Y2Sc4O9 (R3) was studied in GGA-PBEsol, where its formation energy equals -3.5 eV per atom.
Within r²SCAN, VN (F-43m) is found to have a density of states within about 0.2 eV of the Fermi level of 0.999 states/eV per atom and a mean Fermi velocity of 2.548 10⁵ m/s.
Within r²SCAN, SnPb4Se3Te2 (Cm) (remark: doubtful) is found to have a mean electron effective mass of 0.22 electron masses.
AlInN2 (R-3m) was studied in r²SCAN (remark: without LO-TO splitting), where its highest zone-center phonon frequency equals 703 cm⁻¹.